Crystal, Space group, Case, Theory, Remark, Result
AlGa2N3, No. 71, -2% uniaxial strain parallel to [100], DFT-PBEsol, without LO-TO splitting, highest zone-center phonon 625 cm-1
SnTaTe4, No. 187, "[11-20], [0001] shear strain component = +4.5%", rev-vdW-DF2, -, density of states within about 0.2 eV of the Fermi level 0.834 states/eV per atom; energy relative to the unstrained cell 0.280 meV/atom; shear stress 0.071 GPa
Cu3GaNi3Ta, No. 47, -, optB88-vdW, -, volume 13 Å³/atom
Al2BiLuO6, No. 225, 9 GPa, DFT-PBEsol, -, volume 10 Å³/atom
CaO2SeV, No. 38, -, DFT-PBE, -, density 4.208 g/cm³; mean distance to the nearest neighbour 2.131 Å; lattice constant a 5.081 Å; lattice constant b 5.593 Å; lattice constant c 5.609 Å; mean distance from the V site to its 2 nearest neighbours 1.760 Å
Be2CoCr, No. 225, -, r2SCAN+rVV10, -, calculated band gap 0.0 eV
MoSe4Ti, No. 51, 1 GPa, PBE+D3(BJ), -, calculated band gap 0.0 eV
ordered Zr0.75Hf0.25O2, No. 38, -2% uniaxial strain parallel to [100], DFT-PBE, -, electron effective mass 0.87 m_e